Calculated properties

r2SCAN+rVV10 predicts that Br-adsorbed Al(110) (θ = 8.9 Br/nm², initially adsorbate-free surface) (surface unit cell of 0.90 nm²) (remark: a rebuilt layer, which a real surface needn't reach) has an avg. Bader partial charge prior to modification, surface Al binding 1 added Br of -0.07 e, an avg. Bader partial charge, surface Al carrying 1 added Br, after modification of 0.43 e, a starting mean length of the surviving Al–Al back bonds at surface Al to which 1 added Br will be bonded of 2.788 Å and a dbb(Al–Al), mean over intact back bonds, after modification, surface Al bonded to 1 added Br of 2.781 Å.